Within HSE06, trigonal Cs1 F6 In1 Np1 in #149 is found to have a calculated band gap of 3.85 eV. Within HSE06, orthorhombic Pt1 Sn1 Te1 in #29 is found to have a calculated band gap of 0.17 eV. Within r2SCAN, GdCo4B in P6/mmm is found to have a calculated band gap of 0.00 eV. Within r²SCAN+U, K3CeCl6 in R-3 is found to have a calculated band gap of 2.16 eV. Within r²SCAN+rVV10, Ca7SBr12 in R-3 is found to have a calculated band gap of 4.67 eV. Within HSE06, RbAt in Fm-3m is found to have a calculated band gap of 3.95 eV. Within HSE06, trigonal O6 Ra3 Sn2 Sr1 in #164 is found to have a calculated band gap of 2.63 eV. tetragonal B2 Ge1 Rh5 Sc2 in #127 was studied in r2SCAN, where its calculated band gap equals 0.00 eV. trigonal Cl6 K1 Re1 Tl1 in #163 was studied in r²SCAN+rVV10, where its calculated band gap equals 1.95 eV. cubic Ag16 Ba6 N1 in #229 was studied in r2SCAN, where its calculated band gap equals 0.00 eV. Within HSE06, orthorhombic As1 Ca1 Mg1 Sb1 Sr1 in #36 is found to have a calculated band gap of 1.56 eV. alpha-gadolinium pyrosilicate was studied in HSE06, where its calculated band gap equals 6.41 eV.